Simulation summary

At the Stillinger-Weber (force field) level, ordered ZnSe0.5Te0.375S0.125 (space group R3m) shows a C44 of 29.55 GPa, a max. Γ phonon freq. (computed cell) of 405.5 cm^-1, a Zn2SeTe–Zn2SeS mixing energy (R3m endmembers as reference) of 10.55 meV atom⁻¹, a polycrystalline Poisson's ratio ν (Hill average) of 0.315, a polycrystalline P-wave velocity of 4.890 km/s and a polycrystalline transverse sound velocity of 2.540 km/s.